formula	space group	case	theory	remark	substitution energy [eV]
In₂Ga₄AlSb₇	Imm2	Te_Sb (next to 1 Ga and 3 In), on 1 of 14 sublattice sites	DFT-LDA	doubtful: it includes the strain energy of another functional's geometry	0.15
Mo₅Si₃	C2/c	Mg_Mo (15-fold site), on 1 of 20 sublattice sites	rev-vdW-DF2	doubtful: it includes the strain energy of another functional's geometry	1.33